DFT results

compound, space group, case, functional, remark, result
hafnon (hafnium orthosilicate), -, "oxygen divacancy (V(O)–V(O)), most favourable atomic arrangement for each defect charge", DFT-r2SCAN, not checked against measurements, "lowest principal value of the force dipole tensor at defect charge q = +4, Fermi level at the top of the valence band (positive when it dilates the crystal) 0.9 eV; intermediate principal double-force moment of the defect (elastic dipole, positive = expansive), charge +4, Fermi level at the top of the valence band 5.9 eV; highest principal component of the elastic dipole tensor, P_max (charge state +4, Fermi level at the valence band maximum, positive for expansion of the host) 15.1 eV"
diamond cubic elemental silicon, No. 227, "N–vacancy pair (N(Si)–V(Si)), most favourable atomic arrangement for each defect charge", DFT-r2SCAN, -, "lowest principal value of the force dipole tensor at defect charge q = +1, Fermi level at the top of the valence band (positive when it dilates the crystal) -26.0 eV; intermediate principal double-force moment of the defect (elastic dipole, positive = expansive), charge +1, Fermi level at the top of the valence band -26.0 eV; highest principal component of the elastic dipole tensor, P_max (charge state +1, Fermi level at the valence band maximum, positive for expansion of the host) 1.3 eV"
4H-carborundum, No. 186, "Ru interstitial (Ru(i)), most favourable atomic arrangement for each defect charge", DD-r2SCAN, not checked against measurements, "lowest principal value of the force dipole tensor at defect charge q = -1, Fermi level at the top of the valence band (positive when it dilates the crystal) 22.8 eV; intermediate principal double-force moment of the defect (elastic dipole, positive = expansive), charge -1, Fermi level at the top of the valence band 25.1 eV; highest principal component of the elastic dipole tensor, P_max (charge state -1, Fermi level at the valence band maximum, positive for expansion of the host) 32.7 eV"
ferroelectric orthorhombic hafnium dioxide, -, "N-on-O substitution (N(O)), most favourable atomic arrangement for each defect charge", DFT-r2SCAN, not checked against measurements, "lowest principal value of the force dipole tensor at defect charge q = +1, Fermi level at the top of the valence band (positive when it dilates the crystal) 0.7 eV; intermediate principal double-force moment of the defect (elastic dipole, positive = expansive), charge +1, Fermi level at the top of the valence band 8.1 eV; highest principal component of the elastic dipole tensor, P_max (charge state +1, Fermi level at the valence band maximum, positive for expansion of the host) 11.4 eV"
cubic diamond (carbon), -, "substitutional Au (Au(C)), most favourable atomic arrangement for each defect charge", DFT-HSE06, the spin is unsure, "lowest principal value of the force dipole tensor at defect charge q = -1, Fermi level at the top of the valence band (positive when it dilates the crystal) 41.6 eV; intermediate principal double-force moment of the defect (elastic dipole, positive = expansive), charge -1, Fermi level at the top of the valence band 41.6 eV; highest principal component of the elastic dipole tensor, P_max (charge state -1, Fermi level at the valence band maximum, positive for expansion of the host) 56.3 eV"
α-Al2O3, R-3c, "interstitial Zr, in the lowest form on its migration path", DFT-HSE06, a rival form or path lies close; not checked against measurements, "lowest principal value of the force dipole tensor at defect charge q = +2, Fermi level at the top of the valence band (positive when it dilates the crystal) 36.3 eV; intermediate principal double-force moment of the defect (elastic dipole, positive = expansive), charge +2, Fermi level at the top of the valence band 36.3 eV; highest principal component of the elastic dipole tensor, P_max (charge state +2, Fermi level at the valence band maximum, positive for expansion of the host) 62.1 eV"
wurtzite gallium(III) nitride, No. 186, "O–vacancy defect pair (O(N)–V(N)), most favourable atomic arrangement for each defect charge", DFT-HSE06, the pair may not be bound; not checked against measurements, "lowest principal value of the force dipole tensor at defect charge q = +2, Fermi level at the top of the valence band (positive when it dilates the crystal) -2.5 eV; intermediate principal double-force moment of the defect (elastic dipole, positive = expansive), charge +2, Fermi level at the top of the valence band 1.6 eV; highest principal component of the elastic dipole tensor, P_max (charge state +2, Fermi level at the valence band maximum, positive for expansion of the host) 3.8 eV"
beta-Si3N4, P63/m, "Tc on Si's site, in its lowest form at each charge", DFT-HSE06, not checked against measurements, "lowest principal value of the force dipole tensor at defect charge q = -1, Fermi level at the top of the valence band (positive when it dilates the crystal) 5.6 eV; intermediate principal double-force moment of the defect (elastic dipole, positive = expansive), charge -1, Fermi level at the top of the valence band 16.5 eV; highest principal component of the elastic dipole tensor, P_max (charge state -1, Fermi level at the valence band maximum, positive for expansion of the host) 18.3 eV"
wurtzite AlN, P63mc, "Mg on Al's site, in its lowest form at each charge", DD-r2SCAN, not checked against measurements, "lowest principal value of the force dipole tensor at defect charge q = -1, Fermi level at the top of the valence band (positive when it dilates the crystal) -0.3 eV; intermediate principal double-force moment of the defect (elastic dipole, positive = expansive), charge -1, Fermi level at the top of the valence band 11.2 eV; highest principal component of the elastic dipole tensor, P_max (charge state -1, Fermi level at the valence band maximum, positive for expansion of the host) 11.2 eV"
beta-gallia, -, "Au-on-Ga substitution (Au(Ga)), most favourable atomic arrangement for each defect charge", DD-r2SCAN, the supercell may bias an open shell's anisotropy; not checked against measurements, "lowest principal value of the force dipole tensor at defect charge q = +1, Fermi level at the top of the valence band (positive when it dilates the crystal) 4.2 eV; intermediate principal double-force moment of the defect (elastic dipole, positive = expansive), charge +1, Fermi level at the top of the valence band 6.3 eV; highest principal component of the elastic dipole tensor, P_max (charge state +1, Fermi level at the valence band maximum, positive for expansion of the host) 12.4 eV"